When [Ir(C3H4N2)(OH)(H2O)4]²⁺(aq) (octahedral, singlet, ligand bound by 1 ring N, protonated at ring N; ligand, in any protonation state: pyrazole) is calculated with B3LYP-D4/C-PCM with no outer waters, the Ir–N_ring bond distance is 2.009 Å, the bond length R(Ir–OH) is 2.005 Å, the shortest Ir–OH2 bond length is 2.063 Å and the longest Ir–OH2 bond length is 2.132 Å. When the 8-formula-unit SrZrO3 perovskite supercell with 1 Nb substituted for Zr and 1 N for O (lowest arrangement found, stress-free, space group P1, pseudocubic axes a ≤ b ≤ c) is calculated with GGA-PBEsol (remark: the same calculation in r2SCAN+rVV10 missed its lab check; the cell is polar, so this may be a frozen ferroelectric's response), the frequency of the a-polarised soft phonon is 113 cm^-1, the polar soft-mode frequency ωSM along b is 193 cm^-1, the frequency of the c-polarised soft phonon is 206 cm^-1, the fraction of the a-axis ionic permittivity due to the soft mode is 0.18, the soft-mode share of the b-axis lattice permittivity is 0.14 and the c-axis soft-mode contribution normalized to the c-axis ionic dielectric constant is 0.11. When an α-In2Se3-type monolayer of AlInSe3 (Se-Al-Se-In-Se from the bottom) (the polar form is the one with its fourfold metal below, in a form with sixfold metals and the middle anion centred (AbCaB), on its own relaxed lattice) is calculated with r²SCAN+rVV10 (remark: not checked against measurements), the relative energy with respect to the polar structure is 248.80 meV per 5-atom cell. We ran CCSD(T)//ωB97X-D3(BJ) on the gas-phase proton-transfer ligand exchange between MoO2F2 and (CH3)2NNH2 forming MoO2(CH3N(CH3)NH)F + HF (remark: the same calculation in ωB97M-V missed its lab check on transition metals' reaction enthalpies) and found that its molar reaction enthalpy ΔrH at T = 298 K is -12.3 kJ/mol. We ran optB88-vdW//rev-vdW-DF2 on adsorbed Si2H6 on the silicon-terminated (111) surface of C54-phase TiSi2 already bearing 5.9 iodine adatoms per square nanometer (1.36 nm² cell) (remark: the same calculation in rev-vdW-DF2 missed its lab check on clean surfaces; the layer has a lower arrangement that the search missed) and found that its E_ads (negative if bound) is -0.50 eV. When the reaction HfI4* → HfI3* + I* on Si-terminated HfSi(210) (axes b < c < a) is calculated with harmonic transition-state theory on r²SCAN+rVV10//rev-vdW-DF2 (remark: the same calculation in rev-vdW-DF2 missed its lab check on barriers), the log10(k1/s⁻¹), forward step, T = 200 °C is 10.3, the log10(k1/s⁻¹), forward step, T = 300 °C is 10.7, the log10(k1/s⁻¹), forward step, T = 400 °C is 10.9, the log10 of the reverse reaction rate per site in s⁻¹ at unit coverages and 300 °C is 10.8 and the log10 of the probability of reaction per surface impingement from the gas at 300 °C is 0.0. When the ligand transfer F* + GaCl3 → Cl* + GaFCl2, which hands Cl to a top Al atom (originally bonded to 2 O and 2 F) on fluorinated α-Al2O3(0001), θ(F) = 10.2 nm⁻² (1.37 nm² cell) is calculated with ωB97M-V//r²SCAN+rVV10 (remark: r2SCAN+rVV10 missed its lab check on barriers; a higher saddle may lie on the way; a more strongly bound state lies off this path; the starting site has a lower form), the overall barrier including desorption (largest rise from any state to a later one) is 1.66 eV. We ran RPBE//r²SCAN+rVV10 on the reaction Si3H8(g) → SiH(SiH3)2* + H* (dissociative adsorption) at facing atoms of two dimer rows (bare Si and bare Si) on pristine Si(001)(2×1) (2.36 nm² cell) (remark: not checked against measurements) and found that its reactant Ead (negative for exothermic adsorption) is 0.18 eV. When the reaction Ru(Me-amd)2(CO)2* → Ru(Me-amd)(CO)2* + Me-amd* on Ru(0001) precovered with 10.1 H per nm² (1.59 nm² cell, Me-amd: N,N'-dimethylacetamidinate) is calculated with r²SCAN+rVV10//rev-vdW-DF2 (remark: the same calculation in rev-vdW-DF2 missed its lab check on clean surfaces' barriers; the search may have missed a lower arrangement of the layer; the clean surface was searched harder than the layer; it binds differently on the clean surface), the change in transition-state energy from the clean surface, with both energies relative to the gas is 1.20 eV. When a single Co adatom on the Cu(100) surface alloy with 25 at.% Bi in the outermost layer is calculated with RPBE (remark: the same calculation in r2SCAN+rVV10 missed its lab check on metal adatoms; the adatom is metastable, as it's lower once it enters or rearranges the surface; the added element's arrangement is assumed), the E_ads (vs. isolated atom, negative = bound) is -2.221 eV. We ran r²SCAN with half a core hole on an O atom (of a hydroxyl; neighbours Zn at 1.91 Å (which has 4 O), Zn at 1.99 Å (4 O), Ga at 2.35 Å (5 O); H at 0.993 Å; 0.99 Å from the defect) at interstitial H (charge +1; as a hydroxyl; nearest metals Zn at 2.2 Å, Zn at 2.5 Å, Ga at 2.7 Å, Zn at 2.7 Å and Ga at 2.8 Å) in amorphous ternary oxide containing gallium and zinc in a mole ratio of 1 to 1 (1 eV broadening, energy scale calibrated to ZnO's measured peak) (remark: not checked against measurements; a learned potential made the glass; includes a lasting rearrangement of the glass) and found that its absorption cross-section at the only O K-edge peak is 1.81 Mb. We ran r²SCAN on an O atom (bonded to 2 In and 1 Zn at 1.97 to 2.04 Å) in amorphous ternary oxide containing indium and zinc in a mole ratio of 2 to 1 (defect-free, quenched sample 3) (remark: such values missed their lab check; a learned potential made the glass) and found that its ¹⁷O NMR quadrupolar coupling parameter C_Q is -2.56 MHz and its quadrupole asymmetry parameter η is 0.61. We ran LAK on r²SCAN geometries on cubic SrTiO3 (Pm-3m) containing 2.1×10²¹ cm⁻³ substitutional Si on Ti sites (12.5% site fraction) (periodic array of neutral dopants, at the undoped r2SCAN lattice, no spin-orbit coupling) (remark: not checked against measurements) and found that its conduction band edge shift ΔEc on doping (lowest split level) is 0.048 eV, its fraction of conduction-band-edge spectral weight in the lowest of the split levels is 78 %, its conduction band edge shift ΔEc on doping (second-lowest split level) is 0.281 eV and its CB-edge spectral weight in the 2nd-lowest split level is 14 %. When the etch step (*O)2SiF2 + HF(g) + NH3(g) → (*O)SiF3 + *OH + NH3(g) (HF breaking the Si-O back bond, with NH3 as the proton's relay; once the site has reacted with 1 HF) on α-quartz SiO2(10-10) surface with 7.6 vicinal Si-OH groups per nm² (1.31 nm² cell) is calculated with HSE06-D3(BJ)//r²SCAN+rVV10 with a CCSD(T) cluster correction (remark: r2SCAN+rVV10 missed its lab check on barriers; a lower path may exist; a proton is already shared or passed in the adsorbed state), the energy barrier from the adsorbed reactants to the transition state is 1.10 eV. When the aqueous reaction HF + Si(OH)3(SiH(SiH3)2) → SiF(OH)3 + SiH2(SiH3)2 (undissociated molecules at 1 mol/L in pure water, no explicit solvent) is calculated with ωB97M-V/C-PCM//B3LYP-D4 (remark: checked against only a few measurements), the ΔrG(25 °C) is -156.1 kJ/mol. When the gas-phase ion-pair formation e⁻ + GeMe3(NiPr2) → GeMe3⁻ + NiPr2⁺ (rearranged) + e⁻ is calculated with r²SCAN-D4//ωB97X-D3(BJ) (remark: not checked against measurements), the reaction threshold energy from thermochemistry at 0 K is 6.40 eV.